DFT results

Formula & Functional & Remark & Result \\
\hline
CaF2-type NiSi$_2$ (110) grown on monoclinic CuAl (10$\bar{1}$) & r²SCAN+rVV10 & - & work of separation W$_{sep}$ 2.04 J/m^2; shortest nearest-neighbour distance across the interface 2.21 Å; work function of NiSi$_2$ minus that of CuAl 0.339 eV \\
face-centered cubic Ag (111) grown on cubic Na$_2$S (111) & r²SCAN+rVV10 & this method failed a lab check: work of separation & work of separation W$_{sep}$ 0.474 J/m^2 \\
α-Al (100) grown on B1 LiF (100) & r²SCAN+rVV10 & this method failed a lab check: work of separation & work of separation W$_{sep}$ 0.295 J/m^2 \\
tetragonal TeO$_2$ (110) grown on cubic Si (111) & r²SCAN+rVV10 & - & work of separation W$_{sep}$ 2.21 J/m^2; shortest nearest-neighbour distance across the interface 1.67 Å; interface dipole potential -0.929 eV \\
face-centered cubic Pd (111) grown on fcc Cu (111), coincidence cell 2 & r²SCAN+rVV10 & - & work of separation W$_{sep}$ 3.81 J/m^2; shortest nearest-neighbour distance across the interface 2.39 Å; work function of Pd minus that of Cu 0.316 eV \\
hexagonal Ru (10$\bar{1}$0) grown on cubic TaN (100) & r²SCAN+rVV10 & - & work of separation W$_{sep}$ 4.19 J/m^2; shortest nearest-neighbour distance across the interface 2.33 Å; work function of Ru minus that of TaN 1.69 eV \\
rhombohedral Bi (0001) grown on tetragonal YSi$_2$ (101), coincidence cell 4 & r²SCAN+rVV10 & - & work of separation W$_{sep}$ 0.785 J/m^2; shortest nearest-neighbour distance across the interface 2.83 Å; work function of Bi minus that of YSi$_2$ 0.409 eV \\
tetragonal MoSi$_2$ (101) grown on monoclinic Hf$_2$Te (100) & r²SCAN+rVV10 & - & work of separation W$_{sep}$ 2.23 J/m^2; shortest nearest-neighbour distance across the interface 2.62 Å; work function of MoSi$_2$ minus that of Hf$_2$Te 1.03 eV \\
tetragonal Sn (100) grown on orthorhombic YGe$_3$ (010) & r²SCAN+rVV10 & - & work of separation W$_{sep}$ 1.91 J/m^2; shortest nearest-neighbour distance across the interface 3.10 Å; work function of Sn minus that of YGe$_3$ 1.33 eV \\
monoclinic MnPS$_3$ (001) grown on hexagonal MoTe$_2$ (0001) & r²SCAN+rVV10 & - & work of separation W$_{sep}$ 0.291 J/m^2; shortest nearest-neighbour distance across the interface 3.87 Å; interface dipole potential -0.111 eV \\
cubic InSb (110) grown on cubic InP (110) & r²SCAN+rVV10 & - & work of separation W$_{sep}$ 0.675 J/m^2; shortest nearest-neighbour distance across the interface 2.55 Å; interface dipole potential -0.375 eV \\
Pnma LaLuO3(100) on Pn-3m Cu2O(110), fit 2 & r²SCAN+rVV10 & - & work of separation W$_{sep}$ 1.58 J/m^2; shortest nearest-neighbour distance across the interface 1.79 Å; interface dipole potential -0.956 eV \\
rhombohedral TlBiTe$_2$ (01$\bar{1}$2) grown on orthorhombic MgB$_4$ (001), coincidence cell 3 & r²SCAN+rVV10 & - & work of separation W$_{sep}$ 1.33 J/m^2; shortest nearest-neighbour distance across the interface 2.39 Å; interface dipole potential 0.431 eV \\
cubic BAs (110) grown on tetragonal Cu$_2$CdSiTe$_4$ (110) & r²SCAN+rVV10 & - & work of separation W$_{sep}$ 0.595 J/m^2; shortest nearest-neighbour distance across the interface 2.12 Å; interface dipole potential 0.115 eV \\
Mo (110)–Li$_3$PO$_4$ (010) interface & r²SCAN+rVV10 & this method failed a lab check: a work of adhesion's change between two substrates & work of separation W$_{sep}$ 0.730 J/m^2; work of adhesion (capped at twice the metal surface energy) 0.726 J/m^2; wetting angle 142 degrees \\
tetragonal TiH$_2$ (101) grown on orthorhombic PtSi (101) & r²SCAN+rVV10 & - & work of separation W$_{sep}$ 2.24 J/m^2; shortest nearest-neighbour distance across the interface 1.84 Å; work function of TiH$_2$ minus that of PtSi -0.860 eV \\